According to HSE, stannite Cu₂MnSnS₄ (I-42m) (+1.5% biaxial strain in the (110) plane, other dimensions held) has a theoretical band gap of 1.24 eV. Experimentally, unstrained Cu2MnSnS4 (stannite, I-42m) has a band gap of 1.59 eV (direct).
According to LDA, monoclinic Cd₄Zn₂SeS₃Te₂ (C2) has an electron band mass of 0.07 m0.